Calculated properties

The reaction Si-Si + NH3 → Si-NH2 + H-Si of one molecule with one Si-Si bond in amorphous SiOₓ with x = 1.75 (modelled as Si40O70) (at one 2.31 Å bond picked as typical, with the attacked Si bonded to 3 O and 1 Si, and the leaving Si to 3 O and 1 Si at angles of 104°, 112° and 113° to the bond) was studied in r2SCAN on r2SCAN+rVV10 geometries (remark: barely checked against measurements; the glass is a bond-switching model; other bonds change too; probably about 0.2 eV too low, to judge by coupled cluster on molecules; includes the molecule's move from another atom, where it may react more easily), where its activation barrier (from the molecule's lowest state beside the bond) equals 2.88 eV.